At the DD-RSH-CAM level, substitutional rhodium on the hafnium site in t-HfO₂ (remark: less sure for a partly filled d or f shell) shows a triple acceptor level (3−/2−) above E_v of 4.96 eV and a triple acceptor level (3−/2−) below E_c of 2.38 eV.
At the DD-RSH-CAM level, the carbon interstitial in Al7 B1 N8 (Cm) (atomically ordered alloy) (remark: a lower state may be missing; this method missed its lab check) shows a double donor level (+/2+) above E_v of 3.05 eV, a double donor level (+/2+) below E_c of 2.84 eV, a donor level (0/+) above E_v of 3.40 eV and a donor level (0/+) below E_c of 2.50 eV.
At the DD-RSH-CAM level, Mg on Ba's site in rhombohedral BaTiO3 (R3m) (remark: the carriers may be the host's own; a charge may not be stable) shows a transition level (0/2+) above E_v of 1.60 eV and a transition level (0/2+) below E_c of 3.59 eV.
According to r2SCAN meta-GGA, Sb on Si's site next to interstitial Si in diamond cubic Si (Fd-3m) (net spin 1 μB at charge 0 and 0 μB at charge -1) (remark: it has rearranged away from the named sites; this method missed its lab check) has an acceptor level (−/0) above E_v of 0.57 eV and an acceptor level (−/0) below E_c of 0.21 eV.